With DFT (PBEsol), we obtain for W2MoO9 (Cmmm) (biaxially strained by +1.6% in the (001) plane) an a-axis lattice constant of 7.526 angstrom, a lattice parameter b of 13.00 angstrom, a lattice constant c of 3.796 angstrom, a calculated density of 5.433 g/cm³, an average nearest-neighbour interatomic distance of 1.911 angstrom and a shortest Mo–neighbor distance in the first coordination shell of 1.898 angstrom.
Calculations on ordered InAs0.5Sb0.5 (P3m1) with DFT (PBEsol) yield an a-axis lattice constant of 4.449 angstrom, a lattice constant c of 7.327 angstrom, a calculated density of 5.637 g/cm³ and an average nearest-neighbour interatomic distance of 2.689 angstrom.
Calculations on SnZnO2 (Pm) with rev-vdW-DF2 yield an a-axis lattice constant of 4.665 angstrom, a lattice parameter b of 3.313 angstrom, a lattice constant c of 5.374 angstrom, a calculated density of 4.781 g/cm³, an average nearest-neighbour interatomic distance of 1.959 angstrom and a β (conventional cell) of 115.4 deg.
With DFT (PBEsol), we obtain for an ultrathin sheet of AsP an a-axis lattice constant of 4.419 angstrom, a lattice parameter b of 10.53 angstrom, an average nearest-neighbour interatomic distance of 2.294 angstrom, a distance between the outermost atomic planes of 2.387 angstrom, a shortest P–neighbor distance in the first coordination shell of 2.204 angstrom and a first-shell P bond distance (max.) of 2.381 angstrom.
With DFT (PBE), we obtain for silver aluminum telluride (AgAlTe2) (P-3m1) (biaxially strained by +3% in the (0001) plane) an a-axis lattice constant of 4.192 angstrom, a lattice constant c of 6.866 angstrom, a calculated density of 6.199 g/cm³, an average nearest-neighbour interatomic distance of 2.928 angstrom, a shortest Al–neighbor distance in the first coordination shell of 2.887 angstrom and a first-shell Al bond distance (max.) of 2.887 angstrom.
Calculations on α-germanium nitride with DFT (LDA) yield an a-axis lattice constant of 8.201 angstrom, a lattice constant c of 5.930 angstrom, a calculated density of 5.267 g/cm³, an average nearest-neighbour interatomic distance of 1.830 angstrom, a shortest Ge–neighbor distance in the first coordination shell of 1.823 angstrom and a first-shell Ge bond distance (max.) of 1.846 angstrom. In the lab, Ge3N4 (P31c) shows a = 8.196, c = 5.93 Å (α) and a density of 5.25 g/cm³ (α).
With DFT (PBEsol), we obtain for VMnAl2B2 (Amm2) (biaxially strained by +1% in the (001) plane) an a-axis lattice constant of 2.987 angstrom, a lattice parameter b of 3.055 angstrom, a lattice constant c of 13.68 angstrom, a calculated density of 4.828 g/cm³, an average nearest-neighbour interatomic distance of 2.042 angstrom and a shortest B–neighbor distance in the first coordination shell of 1.732 angstrom.
With DFT (r2SCAN), we obtain for Y2ScGaN4 (R-3m) (uniaxial [1-100] strain of -3%) an a-axis lattice constant of 3.252 angstrom, a lattice constant c of 31.85 angstrom, a calculated density of 5.817 g/cm³, an average nearest-neighbour interatomic distance of 2.194 angstrom, a shortest Y–neighbor distance in the first coordination shell of 2.318 angstrom and a first-shell Y bond distance (max.) of 2.403 angstrom.
With DFT (PBEsol), we obtain for LaTiNO2 (I212121) an a-axis lattice constant of 5.578 angstrom, a lattice parameter b of 5.605 angstrom, a lattice constant c of 7.726 angstrom, a calculated density of 6.401 g/cm³ and an average nearest-neighbour interatomic distance of 2.067 angstrom.
Calculations on AgCoP2O7 (P21) with PBE+U yield an a-axis lattice constant of 5.006 angstrom, a lattice parameter b of 8.634 angstrom, a lattice constant c of 7.075 angstrom and a β (conventional cell) of 107.9 deg.
With DFT (PBEsol), we obtain for GaAlSb2 (Cm) (+1.2% uniaxial strain along [100]) an a-axis lattice constant of 14.57 angstrom, a lattice parameter b of 4.338 angstrom, a lattice constant c of 15.00 angstrom, a calculated density of 4.846 g/cm³, an average nearest-neighbour interatomic distance of 2.658 angstrom and a shortest Ga–neighbor distance in the first coordination shell of 2.652 angstrom.
Calculations on Co4Hf4Si7 (I4/mmm) (biaxially strained by +3% in the (001) plane) with DFT (PBE) yield an a-axis lattice constant of 13.24 angstrom, a lattice constant c of 4.977 angstrom, a calculated density of 8.725 g/cm³, an average nearest-neighbour interatomic distance of 2.522 angstrom, a shortest Si–neighbor distance in the first coordination shell of 2.403 angstrom and a first-shell Si bond distance (max.) of 2.892 angstrom. Experimentally, unstrained Co4Hf4Si7 (Co4Zr4Ge7 type, I4/mmm) has a = 12.73, c = 5.02 Å.